{"compound": "bare W(110)", "system": "reaction BuCCH → C6H9* + H* (by C-H scission; BuCCH = 1-hexyne), 1.13 nm² cell", "method": "RPBE//r2SCAN+rVV10", "remark": "r2SCAN+rVV10 missed its lab check on barriers", "activation barrier relative to the adsorbed state [eV]": 1.14, "ΔETS (vs. separated reactants) [eV]": -2.10}
{"compound": "tetragonal-phase (P4mm) PbTiO₃(001) with SrO-terminated SrRuO₃(001) top and bottom contacts shorted together", "system": "13 cation planes thick, ending in TiO2, cubic perovskite SrRuO3 strained to fit the film, abrupt single-domain model, polarity named as it started, planes counted from the interface that the polarization points away from", "method": "r2SCAN+rVV10", "remark": "not checked against measurements; the film lost most of its polarization as it relaxed", "mean cation Bader charge q_Bader in cation plane 1 [e]": 2.32, "mean cation Bader charge q_Bader in cation plane 2 [e]": 1.44, "mean cation Bader charge q_Bader in cation plane 3 [e]": 2.33, "mean cation Bader charge q_Bader in cation plane 4 [e]": 1.44, "mean cation Bader charge q_Bader in cation plane 5 [e]": 2.33, "mean cation Bader charge q_Bader in cation plane 6 [e]": 1.44}
{"compound": "corundum-type Ga₂O₃", "system": "point defect As_O", "method": "r2SCAN", "Q_Bader(As), q = +5 [e]": 1.73, "Q_Bader(As), q = +4 [e]": 1.22, "Q_Bader(As), q = +3 [e]": 0.73, "Q_Bader(As), q = +1 [e]": -0.05, "Q_Bader(As), q = -1 [e]": -0.83}
{"compound": "amorphous In-Ga-Zn-O (In:Ga:Zn = 4:2:3)", "system": "O atom (bonded to 3 Ga at 1.84 to 1.94 Å), non-defective cell, melt-quench realization 4", "method": "r2SCAN with semicore states", "remark": "such values missed their lab check; a learned potential made the glass", "¹⁷O QCC (C_Q) [MHz]": 4.44}
{"compound": "reaction Al(dmap)* → Al* + dmap* on Al-terminated θ-CuAl2(001)", "system": "dmap: 1-dimethylamino-2-propoxide", "method": "harmonic transition-state theory on optB88-vdW//rev-vdW-DF2", "remark": "the same calculation in rev-vdW-DF2 missed its lab check on barriers; DFT didn't follow the whole path", "log10 kf(200 °C) in s⁻¹": 1.4, "log10 kf(300 °C) in s⁻¹": 3.3, "log10 kf(400 °C) in s⁻¹": 4.7, "log10 kb (s⁻¹ per site, unit coverages) at 300 °C": 1.5}
{"compound": "free-standing α-Al₂O₃(011̄2) slab (corundum, R3̄c) with 8 cation layers", "system": "orientation given for a 4.8 × 4.8 × 13.0 Å bulk cell, each surface carrying 3 adsorbed H₂O per 24 Å²", "method": "one-shot HSE06 on r2SCAN+rVV10 orbitals and geometries", "remark": "not checked against measurements; some molecules are loosely bound and turn easily; sensitive to the arrangement of H", "IP − IP_bare (each from the bulk valence band edge and averaged over both faces) [eV]": -1.00}
{"compound": "α-quartz SiO2", "space_group": "P3221", "system": "Ge on Si's site, in its lowest form at each charge", "method": "HSE06", "remark": "not checked against measurements", "lowest eigenvalue of the elastic dipole tensor in charge state 0 (positive for lattice expansion) [eV]": -0.4, "P2 (q = 0), elastic dipole tensor eigenvalue with P1 ≤ P2 ≤ P3 (positive for expansion) [eV]": 0.0, "largest eigenvalue of the defect force-dipole tensor at charge 0 (positive when the defect expands the lattice) [eV]": 1.5}
{"compound": "dissociative electron ionisation of an isolated ReS₂ molecule into ReS⁺, atomic sulfur and 2 outgoing electrons", "method": "ωB97M-V//ωB97X-D3(BJ)", "remark": "not checked against measurements", "thermochemical threshold at 0 K [eV]": 12.97}